Calculated properties

When Co₂LaBP (I4mm) is calculated with r2SCAN, the field gradient Vzz (La) is -11.9 ×10²¹ V/m², the field gradient's asymmetry (La) is 0.00, the quadrupole coupling size (La) is 59.5 MHz, the highest NQR line (La) is 12.7 MHz, the field gradient Vzz (Co) is 2.92 ×10²¹ V/m² and the field gradient's asymmetry (Co) is 0.59. When Y₂GaAs (yttrium gallium arsenide) (Cmcm) is calculated with r2SCAN, the field gradient Vzz (Ga) is -4.78 ×10²¹ V/m², the field gradient's asymmetry (Ga) is 0.37, the quadrupole coupling size (Ga) is 19.8 MHz, the highest NQR line (Ga) is 10.1 MHz, the field gradient Vzz (As) is -3.08 ×10²¹ V/m² and the field gradient's asymmetry (As) is 0.32. We ran r2SCAN on PbYCuSe2S (Cmcm) and found that its field gradient Vzz (Pb) is -8.53 ×10²¹ V/m², its field gradient's asymmetry (Pb) is 0.02, its field gradient Vzz (Y) is -2.03 ×10²¹ V/m², its field gradient's asymmetry (Y) is 0.35, its field gradient Vzz (Cu) is 0.25 ×10²¹ V/m² and its field gradient's asymmetry (Cu) is 0.82. When HfCrB₄ (hafnium chromium boride) (Pbam) is calculated with r2SCAN, the field gradient Vzz (Hf) is -8.08 ×10²¹ V/m², the field gradient's asymmetry (Hf) is 0.08, the quadrupole coupling size (Hf) is 658 MHz, the highest NQR line (Hf) is 141 MHz, the field gradient Vzz (Cr) is 2.35 ×10²¹ V/m² and the field gradient's asymmetry (Cr) is 0.86. We ran r2SCAN on EuAt₂·2H₂O (C2/c) and found that its field gradient Vzz (Eu) is 12.9 ×10²¹ V/m², its field gradient's asymmetry (Eu) is 0.62, its quadrupole coupling size (Eu) is 283 MHz, its highest NQR line (Eu) is 79.7 MHz, its field gradient Vzz (O) is -13.2 ×10²¹ V/m² and its field gradient's asymmetry (O) is 0.81. When ordered LaIr₂As₀.₅P₁.₅ (P4̄m2) is calculated with r2SCAN, the field gradient Vzz (La) is 1.32 ×10²¹ V/m², the field gradient's asymmetry (La) is 0.00, the quadrupole coupling size (La) is 6.55 MHz, the highest NQR line (La) is 1.40 MHz, the field gradient Vzz (As) is -6.57 ×10²¹ V/m² and the field gradient's asymmetry (As) is 0.00. When CsCrV₂O₇ (cesium chromium vanadium oxide) (P2/c) is calculated with r2SCAN+U, the field gradient Vzz (Cs) is 7.33 ×10²¹ V/m², the field gradient's asymmetry (Cs) is 0.20, the quadrupole coupling size (Cs) is 0.608 MHz, the highest NQR line (Cs) is 0.130 MHz, the field gradient Vzz (Cr) is -3.27 ×10²¹ V/m² and the field gradient's asymmetry (Cr) is 0.84. We ran r2SCAN on YNi2In5 (Immm) and found that its field gradient Vzz (Y) is 6.77 ×10²¹ V/m², its field gradient's asymmetry (Y) is 0.04, its field gradient Vzz (Ni) is 0.32 ×10²¹ V/m², its field gradient's asymmetry (Ni) is 0.09, its quadrupole coupling size (Ni) is 1.23 MHz and its highest NQR line (Ni) is 0.618 MHz. When Na₂CsSbS₄ (I4̄2m) is calculated with r2SCAN+rVV10, the field gradient Vzz (Cs) is -2.24 ×10²¹ V/m², the field gradient's asymmetry (Cs) is 0.00, the quadrupole coupling size (Cs) is 0.185 MHz, the highest NQR line (Cs) is 0.040 MHz, the field gradient Vzz (Na) is 1.30 ×10²¹ V/m² and the field gradient's asymmetry (Na) is 0.00. We ran r2SCAN on intermetallic Y₂CoCu (P2₁/m) and found that its field gradient Vzz (Co) is 3.41 ×10²¹ V/m², its field gradient's asymmetry (Co) is 0.78, its quadrupole coupling size (Co) is 34.6 MHz, its highest NQR line (Co) is 6.94 MHz, its field gradient Vzz (Cu) is 2.85 ×10²¹ V/m² and its field gradient's asymmetry (Cu) is 0.01. We ran r2SCAN on intermetallic PdAu₈Al₆ (R3̄) and found that its field gradient Vzz (Pd) is -2.23 ×10²¹ V/m², its field gradient's asymmetry (Pd) is 0.00, its quadrupole coupling size (Pd) is 35.6 MHz, its highest NQR line (Pd) is 10.7 MHz, its field gradient Vzz (Al) is 1.15 ×10²¹ V/m² and its field gradient's asymmetry (Al) is 0.19. We ran r2SCAN on intermetallic CaYIr₂Al (Imm2) and found that its field gradient Vzz (Ca) is -3.31 ×10²¹ V/m², its field gradient's asymmetry (Ca) is 0.20, its quadrupole coupling size (Ca) is 3.27 MHz, its highest NQR line (Ca) is 0.697 MHz, its field gradient Vzz (Y) is -8.10 ×10²¹ V/m² and its field gradient's asymmetry (Y) is 0.65. When intermetallic Y₄AuAl₁₂ (Im3̄m) is calculated with r2SCAN, the field gradient Vzz (Y) is 5.79 ×10²¹ V/m², the field gradient's asymmetry (Y) is 0.00 and the field gradient Vzz (Au) is 0.00 ×10²¹ V/m². When Cu₂UI₈ (copper uranium iodide) (C2/m) is calculated with r2SCAN+rVV10, the field gradient Vzz (Cu) is -3.48 ×10²¹ V/m², the field gradient's asymmetry (Cu) is 0.87, the quadrupole coupling size (Cu) is 18.5 MHz and the highest NQR line (Cu) is 10.3 MHz. When intermetallic Sr₂MnPt₃Ga₄ (P4̄m2) is calculated with r2SCAN, the field gradient Vzz (Sr) is 3.09 ×10²¹ V/m², the field gradient's asymmetry (Sr) is 0.09, the quadrupole coupling size (Sr) is 22.8 MHz, the highest NQR line (Sr) is 3.79 MHz, the field gradient Vzz (Mn) is 1.52 ×10²¹ V/m² and the field gradient's asymmetry (Mn) is 0.34. When LuMn2Si2 (I4/mmm) is calculated with r2SCAN, the field gradient Vzz (Lu) is -9.62 ×10²¹ V/m², the field gradient's asymmetry (Lu) is 0.00, the quadrupole coupling size (Lu) is 811 MHz, the highest NQR line (Lu) is 174 MHz, the field gradient Vzz (Mn) is 1.30 ×10²¹ V/m² and the field gradient's asymmetry (Mn) is 0.00. We ran r2SCAN on V₂Pd₈Si (vanadium palladium silicide) (Immm) and found that its field gradient Vzz (V) is -1.85 ×10²¹ V/m², its field gradient's asymmetry (V) is 0.46, its quadrupole coupling size (V) is 2.33 MHz, its highest NQR line (V) is 0.489 MHz, its field gradient Vzz (Si) is 3.58 ×10²¹ V/m² and its field gradient's asymmetry (Si) is 0.52. When NaCaMnBr₆ (sodium calcium manganese bromide) (P312) is calculated with r2SCAN+U+rVV10, the field gradient Vzz (Br) is 27.3 ×10²¹ V/m², the field gradient's asymmetry (Br) is 0.46, the quadrupole coupling size (Br) is 204 MHz and the highest NQR line (Br) is 105 MHz. We ran r2SCAN on ZrCu₂TeS₂ (C2/m) and found that its field gradient Vzz (Zr) is 4.39 ×10²¹ V/m², its field gradient's asymmetry (Zr) is 0.70, its quadrupole coupling size (Zr) is 18.7 MHz, its highest NQR line (Zr) is 5.19 MHz, its field gradient Vzz (Te) is -11.9 ×10²¹ V/m² and its field gradient's asymmetry (Te) is 0.57. When ZnY₆Ge₂S₁₄ (P3) is calculated with r2SCAN, the field gradient Vzz (Zn) is 0.73 ×10²¹ V/m², the field gradient's asymmetry (Zn) is 0.00, the quadrupole coupling size (Zn) is 2.16 MHz and the highest NQR line (Zn) is 0.648 MHz. We ran r2SCAN on intermetallic SrMgGaSn₂ (I4̄m2) and found that its field gradient Vzz (Sn) is -18.4 ×10²¹ V/m² and its field gradient's asymmetry (Sn) is 0.40. When C₆H₆BrNO (P2₁/c) is calculated with r2SCAN+rVV10, the field gradient Vzz (O) is 25.3 ×10²¹ V/m², the field gradient's asymmetry (O) is 0.54, the quadrupole coupling size (O) is 15.6 MHz, the highest NQR line (O) is 4.46 MHz, the field gradient Vzz (N) is 3.31 ×10²¹ V/m² and the field gradient's asymmetry (N) is 0.24. We ran r2SCAN+rVV10 on Cs2SiTeSe2 (C2/m) and found that its field gradient Vzz (Si) is -3.11 ×10²¹ V/m², its field gradient's asymmetry (Si) is 0.72, its field gradient Vzz (Te) is 54.3 ×10²¹ V/m² and its field gradient's asymmetry (Te) is 0.08. When CrRhAs (chromium rhodium arsenide) (P6̄2m) is calculated with r2SCAN, the field gradient Vzz (Cr) is -1.23 ×10²¹ V/m², the field gradient's asymmetry (Cr) is 0.20, the quadrupole coupling size (Cr) is 4.46 MHz, the highest NQR line (Cr) is 2.24 MHz, the field gradient Vzz (Rh) is 2.93 ×10²¹ V/m² and the field gradient's asymmetry (Rh) is 0.36. We ran r2SCAN on Mn₃SiN (Cmcm) and found that its field gradient Vzz (Si) is 3.26 ×10²¹ V/m², its field gradient's asymmetry (Si) is 0.02, its field gradient Vzz (N) is 0.56 ×10²¹ V/m², its field gradient's asymmetry (N) is 0.93, its quadrupole coupling size (N) is 0.279 MHz and its highest NQR line (N) is 0.274 MHz. We ran r2SCAN+rVV10 on Y₆Ge₂SbTe₃ (C2/m) and found that its field gradient Vzz (Ge) is 0.99 ×10²¹ V/m², its field gradient's asymmetry (Ge) is 0.32, its quadrupole coupling size (Ge) is 4.69 MHz, its highest NQR line (Ge) is 0.776 MHz, its field gradient Vzz (Sb) is 1.67 ×10²¹ V/m² and its field gradient's asymmetry (Sb) is 0.56. When intermetallic YRhAg₂ (P4/mmm) is calculated with r2SCAN, the field gradient Vzz (Y) is 1.37 ×10²¹ V/m², the field gradient's asymmetry (Y) is 0.00, the field gradient Vzz (Rh) is -9.27 ×10²¹ V/m², the field gradient's asymmetry (Rh) is 0.00, the field gradient Vzz (Ag) is -5.86 ×10²¹ V/m² and the field gradient's asymmetry (Ag) is 0.64. We ran r2SCAN on Ba₂ScV₃O₁₁ (barium scandium vanadium oxide) (P2₁/c) and found that its field gradient Vzz (Sc) is -5.10 ×10²¹ V/m², its field gradient's asymmetry (Sc) is 0.94, its quadrupole coupling size (Sc) is 27.1 MHz and its highest NQR line (Sc) is 5.26 MHz. We ran r2SCAN on InTaS₂ (indium tantalum sulfide) (P6̄m2) and found that its field gradient Vzz (In) is 6.21 ×10²¹ V/m², its field gradient's asymmetry (In) is 0.00, its quadrupole coupling size (In) is 116 MHz, its highest NQR line (In) is 19.3 MHz, its field gradient Vzz (Ta) is -10.5 ×10²¹ V/m² and its field gradient's asymmetry (Ta) is 0.00. When RbLiCrO₄ (rubidium lithium chromium oxide) (P31c) is calculated with r2SCAN, the field gradient Vzz (Rb) is -3.36 ×10²¹ V/m², the field gradient's asymmetry (Rb) is 0.00, the quadrupole coupling size (Rb) is 10.9 MHz, the highest NQR line (Rb) is 5.43 MHz, the field gradient Vzz (Li) is 0.032 ×10²¹ V/m² and the field gradient's asymmetry (Li) is 0.00. When LaCuTe2 (P21/c) is calculated with r2SCAN+rVV10, the field gradient Vzz (La) is -6.53 ×10²¹ V/m², the field gradient's asymmetry (La) is 0.16, the quadrupole coupling size (La) is 32.5 MHz, the highest NQR line (La) is 6.95 MHz, the field gradient Vzz (Cu) is 1.09 ×10²¹ V/m² and the field gradient's asymmetry (Cu) is 0.42. When InAlS₃ (indium aluminum sulfide) (P6₁) is calculated with r2SCAN, the field gradient Vzz (In) is -4.21 ×10²¹ V/m², the field gradient's asymmetry (In) is 0.39, the quadrupole coupling size (In) is 78.7 MHz, the highest NQR line (In) is 13.0 MHz, the field gradient Vzz (Al) is -1.06 ×10²¹ V/m² and the field gradient's asymmetry (Al) is 0.72.